DFT results

monoclinic HfO2 in P21/c, complex formed by Ba incorporated on the Hf sublattice and Ta incorporated on the Hf sublattice, charge -2, spin 1/2, about C1 symmetry, nucleus: Hf with 7 O at 2.05 to 2.25 Å, 3.49 Å from the atom with the most spin by DD-PBE0 on HSE06 geometries (remark: hardly checked against measurements for such a metal; the isotropic part lacks core polarization) -> ¹⁷⁷Hf isotropic hyperfine parameter a_iso 6.76 MHz, dipolar ¹⁷⁷Hf hyperfine coupling constant T (A∥ = a_iso + 2T) -0.26 MHz